Computed values

| formula | space group | method | states at the Fermi level [per eV per atom] |
|---|---|---|---|
| AuSn4Te2Se | P2/m | r2SCAN+rVV10 | 0.31 |
| V2CrRu3 | Cmmm | DFT-r2SCAN | 0.83 |
| Mg8Zn3Ga2 | Cmmm | DFT-r2SCAN | 0.35 |
| Rb3Np2S7 | Cmmm | r2SCAN+rVV10 | 0.16 |